DFT results

We ran r2SCAN+rVV10 with HSE06 band edges on As on Ga's site in Ga4SbAs3 in P-43m (remark: further charges may be stable) and found that its no-phonon line energy for hole trapping by the defect in charge state 0 is 0.44 eV, its E<sub>rel</sub> (h⁺ capture at q = 0) is 0.11 eV, its avg. phonon energy (h⁺ capture at q = 0) is 21 meV, its lower bound on the electron–phonon coupling strength (Huang–Rhys S) for hole capture at defect charge 0 is 5.4, its classical energy barrier for hole capture by multiphonon emission at charge 0 is 0.25 eV and its peak emission energy E<sub>em</sub> for hole capture at charge 0 (if radiative) is 0.33 eV.